Computed values

compound, symmetry, system, method, atomic volume [A^3/atom]
Cm6NiSi2, No. 189, -, r2SCAN, 25.1
La2SiOSe4, No. 4, spin-paired calculation, r²SCAN+rVV10, 25.7